K7RbPd4S4Se4 (space group P1) / DFT-HSE06 (remark: doubtful: it includes the strain energy of another functional's geometry) / energy relative to the composition-weighted average of Rb2PdSSe and K2PdSSe in their Cm forms: 1.314 meV/atom